First-principles data

Crystal, Symmetry, Case, Functional, Result
AgPt9Mg2, #123, "Cu_{Mg} defect, sublattice concentration 1/4", DFT-PBEsol, density of states within about 0.4 eV of the Fermi level 0.804 states/eV per atom
HfSn2SiO6, #146, "sheet, 1-layer", DFT-HSE06, electron affinity 1.46 eV